WMo4Fe (P4/mmm, tetragonal)
functional: r2SCAN meta-GGA
bulk modulus: 256 GPa